When GaN (wurtzite), Be content 16.7% and Zr content 16.7% of cation sites (σ = 0, single SQS configuration, Ga32Be8Zr8N48) is calculated with r2SCAN+rVV10, the mean bond length at Be sites is 1.815 angstrom.